Relaxed structures from a DFT study of the gas-phase abstraction Al(CH3)3 + Br → Al(CH2)(CH3)2 + HBr

They can include metastable forms and fragments. Learned potentials proposed many of the starting structures.

The reactants' complex (1 Al, 1 Br, 3 C and 9 H atoms, doublet), relaxed in ωB97X-D3(BJ):
14
pbc="F F F"
Al 0.573 -0.363 0.093
C 1.288 1.447 0.212
H 2.329 1.457 -0.158
H 0.717 2.165 -0.399
H 1.314 1.817 1.25
C -0.097 -1.19 -1.54
H -0.729 -2.069 -1.332
H 0.755 -1.543 -2.149
H -0.673 -0.486 -2.162
C -1.593 0.124 1.074
H -1.23 0.538 2.018
H -1.915 0.811 0.286
H -1.981 -0.899 1.07
Br 1.242 -1.81 1.738
